Simulation summary

We ran GGA-PBEsol on ordered In₀.₅Al₀.₅SbP₁.₅As₀.₅ in Amm2 (remark: doubtful: the cell and its end members may not have kept one structure) and found that its energy of mixing from In3AlP3As and Sb3AlP3As in the Amm2 structure is 191.5 meV/atom. We ran HSE on In₂SbAlP₃As in Pm (remark: doubtful: it includes the strain energy of another functional's geometry) and found that its energy of mixing from In3AlP3As and Sb3AlP3As in the Amm2 structure is 80.52 meV/atom.